{"formula": "isolated system of one neutral cadmium atom and one neutral rhenium atom", "case": "pair energy minus the sum of the isolated-atom energies, lowest state found", "xc": "scalar-relativistic LDA", "remark": "not checked against measurements", "two-body interaction energy at 0.4 Å separation [eV]": 7994.8, "two-body interaction energy at 0.45 Å separation [eV]": 5519.8, "two-body interaction energy at 0.5 Å separation [eV]": 3918.0, "two-body interaction energy at 0.6 Å separation [eV]": 2128.7, "two-body interaction energy at 0.7 Å separation [eV]": 1217.9, "two-body interaction energy at 0.8 Å separation [eV]": 711.3}
{"formula": "an isolated pair of neutral Ba and Hf atoms", "case": "lowest electronic state found, relative to the separate atoms", "xc": "scalar-relativistic CCSD(T)", "remark": "not checked against measurements; lacks spin-orbit coupling, which matters here", "two-body interaction energy at 1.8 Å separation [eV]": 13.53, "two-body interaction energy at 2 Å separation [eV]": 5.840, "two-body interaction energy at 2.2 Å separation [eV]": 2.230, "two-body interaction energy at 2.4 Å separation [eV]": 0.716, "two-body interaction energy at 2.6 Å separation [eV]": 0.216}
{"formula": "isolated system of one neutral beryllium atom and one neutral hafnium atom", "case": "pair energy minus the sum of the isolated-atom energies, lowest state found", "xc": "scalar-relativistic PBE0", "remark": "not checked against measurements; lacks spin-orbit coupling, which matters here", "two-body interaction energy at 2.2 Å separation [eV]": -0.610}
{"formula": "isolated system of one neutral molybdenum atom and one neutral iridium atom", "case": "pair energy minus the sum of the isolated-atom energies, lowest state found", "xc": "scalar-relativistic MP2", "remark": "not checked against measurements", "two-body interaction energy at 0.9 Å separation [eV]": 389.6, "two-body interaction energy at 1 Å separation [eV]": 232.2}
{"formula": "isolated system of one neutral xenon atom and one neutral tungsten atom", "case": "pair energy minus the sum of the isolated-atom energies, lowest state found", "xc": "scalar-relativistic r2SCAN", "remark": "not checked against measurements", "two-body interaction energy at 0.9 Å separation [eV]": 498.0, "two-body interaction energy at 1 Å separation [eV]": 321.1, "two-body interaction energy at 1.1 Å separation [eV]": 210.9}
{"formula": "isolated system of one neutral nitrogen atom and one neutral phosphorus atom", "case": "pair energy minus the sum of the isolated-atom energies, lowest state found", "xc": "scalar-relativistic r2SCAN", "remark": "not checked against measurements", "two-body interaction energy at 0.8 Å separation [eV]": 67.98, "two-body interaction energy at 0.9 Å separation [eV]": 36.41, "two-body interaction energy at 1 Å separation [eV]": 16.81, "two-body interaction energy at 1.1 Å separation [eV]": 5.318, "two-body interaction energy at 1.2 Å separation [eV]": -1.078, "two-body interaction energy at 1.3 Å separation [eV]": -4.354}
{"formula": "isolated system of one neutral antimony atom and one neutral tantalum atom", "case": "pair energy minus the sum of the isolated-atom energies, lowest state found", "xc": "scalar-relativistic PBE0", "remark": "not checked against measurements", "two-body interaction energy at 0.4 Å separation [eV]": 8175.8, "two-body interaction energy at 0.45 Å separation [eV]": 5633.3, "two-body interaction energy at 0.5 Å separation [eV]": 4003.3, "two-body interaction energy at 0.6 Å separation [eV]": 2176.5, "two-body interaction energy at 0.7 Å separation [eV]": 1244.6, "two-body interaction energy at 0.8 Å separation [eV]": 732.2}
{"formula": "isolated system of one neutral helium atom and one neutral lutetium atom", "case": "pair energy minus the sum of the isolated-atom energies, lowest state found", "xc": "scalar-relativistic LDA", "remark": "not checked against measurements", "two-body interaction energy at 0.35 Å separation [eV]": 648.4, "two-body interaction energy at 0.4 Å separation [eV]": 457.2, "two-body interaction energy at 0.45 Å separation [eV]": 329.5, "two-body interaction energy at 0.5 Å separation [eV]": 241.3, "two-body interaction energy at 0.6 Å separation [eV]": 135.5, "two-body interaction energy at 0.7 Å separation [eV]": 80.89}
{"formula": "an isolated pair of neutral F and W atoms", "case": "lowest electronic state found, relative to the separate atoms", "xc": "scalar-relativistic r2SCAN", "remark": "not checked against measurements", "two-body interaction energy at 0.5 Å separation [eV]": 967.1, "two-body interaction energy at 0.6 Å separation [eV]": 523.5, "two-body interaction energy at 0.7 Å separation [eV]": 289.1}
{"formula": "isolated system of one neutral oxygen atom and one neutral nickel atom", "case": "pair energy minus the sum of the isolated-atom energies, lowest state found", "xc": "scalar-relativistic Hartree-Fock", "remark": "not checked against measurements", "two-body interaction energy at 0.9 Å separation [eV]": 45.18, "two-body interaction energy at 1 Å separation [eV]": 27.36, "two-body interaction energy at 1.1 Å separation [eV]": 16.35, "two-body interaction energy at 1.2 Å separation [eV]": 9.463, "two-body interaction energy at 1.3 Å separation [eV]": 5.317, "two-body interaction energy at 1.4 Å separation [eV]": 2.878}
{"formula": "isolated system of one neutral iridium atom and one neutral mercury atom", "case": "pair energy minus the sum of the isolated-atom energies, lowest state found", "xc": "scalar-relativistic MP2", "remark": "not checked against measurements", "two-body interaction energy at 0.45 Å separation [eV]": 8069.1, "two-body interaction energy at 1 Å separation [eV]": 350.8, "two-body interaction energy at 1.1 Å separation [eV]": 222.8}
{"formula": "isolated system of one neutral hydrogen atom and one neutral iron atom", "case": "pair energy minus the sum of the isolated-atom energies, lowest state found", "xc": "scalar-relativistic MP2", "remark": "not checked against measurements", "two-body interaction energy at 0.25 Å separation [eV]": 393.5, "two-body interaction energy at 0.3 Å separation [eV]": 258.5, "two-body interaction energy at 0.35 Å separation [eV]": 174.1, "two-body interaction energy at 0.4 Å separation [eV]": 120.0, "two-body interaction energy at 0.45 Å separation [eV]": 84.61, "two-body interaction energy at 0.5 Å separation [eV]": 60.85}
{"formula": "isolated system of one neutral copper atom and one neutral rhodium atom", "case": "pair energy minus the sum of the isolated-atom energies, lowest state found", "xc": "scalar-relativistic PBE0", "remark": "not checked against measurements", "two-body interaction energy at 1.3 Å separation [eV]": 29.55, "two-body interaction energy at 1.4 Å separation [eV]": 17.98, "two-body interaction energy at 1.5 Å separation [eV]": 10.74, "two-body interaction energy at 1.6 Å separation [eV]": 6.175, "two-body interaction energy at 1.8 Å separation [eV]": 1.069, "two-body interaction energy at 2 Å separation [eV]": -1.043}
{"formula": "isolated system of one neutral lithium atom and one neutral zirconium atom", "case": "pair energy minus the sum of the isolated-atom energies, lowest state found", "xc": "scalar-relativistic LDA", "remark": "not checked against measurements", "two-body interaction energy at 2.4 Å separation [eV]": -1.244}
{"formula": "isolated system of one neutral tantalum atom and one neutral thallium atom", "case": "pair energy minus the sum of the isolated-atom energies, lowest state found", "xc": "scalar-relativistic PBE0", "remark": "not checked against measurements", "two-body interaction energy at 1 Å separation [eV]": 332.3, "two-body interaction energy at 1.1 Å separation [eV]": 211.5}
{"formula": "isolated system of one neutral phosphorus atom and one neutral germanium atom", "case": "pair energy minus the sum of the isolated-atom energies, lowest state found", "xc": "scalar-relativistic Hartree-Fock", "remark": "not checked against measurements", "two-body interaction energy at 1.1 Å separation [eV]": 50.74, "two-body interaction energy at 1.2 Å separation [eV]": 33.64, "two-body interaction energy at 1.3 Å separation [eV]": 21.76, "two-body interaction energy at 1.4 Å separation [eV]": 13.52, "two-body interaction energy at 1.5 Å separation [eV]": 7.910, "two-body interaction energy at 1.6 Å separation [eV]": 4.223}
{"formula": "an isolated pair of neutral S and Ga atoms", "case": "lowest electronic state found, relative to the separate atoms", "xc": "scalar-relativistic r2SCAN", "remark": "not checked against measurements", "two-body interaction energy at 1.8 Å separation [eV]": -2.937, "two-body interaction energy at 2 Å separation [eV]": -3.818}
{"formula": "an isolated pair of neutral Ru and Tl atoms", "case": "lowest electronic state found, relative to the separate atoms", "xc": "scalar-relativistic Hartree-Fock", "remark": "not checked against measurements", "two-body interaction energy at 0.4 Å separation [eV]": 8042.4, "two-body interaction energy at 0.45 Å separation [eV]": 5607.8, "two-body interaction energy at 0.5 Å separation [eV]": 4023.2, "two-body interaction energy at 0.6 Å separation [eV]": 2225.1, "two-body interaction energy at 0.7 Å separation [eV]": 1291.1, "two-body interaction energy at 0.8 Å separation [eV]": 761.9}
{"formula": "isolated system of one neutral sodium atom and one neutral thallium atom", "case": "pair energy minus the sum of the isolated-atom energies, lowest state found", "xc": "scalar-relativistic Hartree-Fock", "remark": "not checked against measurements; lacks spin-orbit coupling, which matters here", "two-body interaction energy at 2.6 Å separation [eV]": 0.291, "two-body interaction energy at 2.8 Å separation [eV]": 0.047}
{"formula": "isolated system of one neutral osmium atom and one neutral bismuth atom", "case": "pair energy minus the sum of the isolated-atom energies, lowest state found", "xc": "scalar-relativistic r2SCAN", "remark": "not checked against measurements; lacks spin-orbit coupling, which matters here", "two-body interaction energy at 1.2 Å separation [eV]": 157.4, "two-body interaction energy at 1.3 Å separation [eV]": 102.9, "two-body interaction energy at 1.4 Å separation [eV]": 67.06, "two-body interaction energy at 1.5 Å separation [eV]": 43.22, "two-body interaction energy at 1.6 Å separation [eV]": 27.63, "two-body interaction energy at 1.8 Å separation [eV]": 9.148}
{"formula": "isolated system of one neutral carbon atom and one neutral magnesium atom", "case": "pair energy minus the sum of the isolated-atom energies, lowest state found", "xc": "scalar-relativistic CCSD(T)", "remark": "not checked against measurements", "two-body interaction energy at 0.7 Å separation [eV]": 77.16, "two-body interaction energy at 0.8 Å separation [eV]": 50.06, "two-body interaction energy at 0.9 Å separation [eV]": 34.18, "two-body interaction energy at 1 Å separation [eV]": 24.07, "two-body interaction energy at 1.1 Å separation [eV]": 17.09, "two-body interaction energy at 1.2 Å separation [eV]": 11.88}
{"formula": "isolated system of one neutral beryllium atom and one neutral oxygen atom", "case": "pair energy minus the sum of the isolated-atom energies, lowest state found", "xc": "scalar-relativistic CCSD(T)", "remark": "not checked against measurements", "two-body interaction energy at 0.4 Å separation [eV]": 171.7, "two-body interaction energy at 0.45 Å separation [eV]": 129.2, "two-body interaction energy at 0.5 Å separation [eV]": 100.5, "two-body interaction energy at 0.6 Å separation [eV]": 63.53, "two-body interaction energy at 0.7 Å separation [eV]": 36.22, "two-body interaction energy at 0.8 Å separation [eV]": 18.21}
{"formula": "isolated neutral B–B atom pair", "case": "pair energy minus the sum of the isolated-atom energies, lowest state found", "xc": "scalar-relativistic LDA", "remark": "not checked against measurements", "two-body interaction energy at 0.25 Å separation [eV]": 440.6, "two-body interaction energy at 0.3 Å separation [eV]": 294.1, "two-body interaction energy at 0.35 Å separation [eV]": 203.1, "two-body interaction energy at 0.4 Å separation [eV]": 144.9, "two-body interaction energy at 0.45 Å separation [eV]": 106.7, "two-body interaction energy at 0.5 Å separation [eV]": 80.88}
{"formula": "an isolated pair of neutral Al and Bi atoms", "case": "lowest electronic state found, relative to the separate atoms", "xc": "scalar-relativistic ωB97M-V", "remark": "not checked against measurements; lacks spin-orbit coupling, which matters here", "two-body interaction energy at 1.6 Å separation [eV]": 11.39, "two-body interaction energy at 1.8 Å separation [eV]": 4.237, "two-body interaction energy at 2 Å separation [eV]": 0.901, "two-body interaction energy at 2.2 Å separation [eV]": -0.691, "two-body interaction energy at 2.4 Å separation [eV]": -1.443}